Calculations on a two-dimensional crystal of NiPtSe$_2$ (double layer, interlayer rotation 180°, Se at the Ni top site) with PBE+D3(BJ) (remark: doubtful) yield a work function φ of 5.02 eV.
Calculations on TiCu$_2$Li$_2$S$_4$ in Cm, No. 8 (2:2 superlattice) with PBE yield a modulus of rigidity (Hill average) of 22.73 GPa, a Young's modulus (Voigt–Reuss–Hill average) of 58.34 GPa, a Voigt-Reuss-Hill Poisson ratio ν$_{VRH}$ of 0.283, a longitudinal sound velocity v$_l$ (polycrystalline) of 4.937 km/s, a polycrystalline shear wave velocity of 2.715 km/s and a θ$_D$ from elastic constants of 337.8 K.
Calculations on Ga$_2$InScO$_6$ in P$\bar{6}$m2, No. 187 (2:2 superlattice) with PBE yield a directional harmonic mean hole mass ⟨1/m$_h$*⟩⁻¹ of 2.529 mₑ.
With PET-OMat-S (machine-learned potential), we obtain for Sr$_2$Ba$_2$TeSe$_3$ in P4mm, No. 99 (2:2 superlattice) a compression modulus of 35 GPa.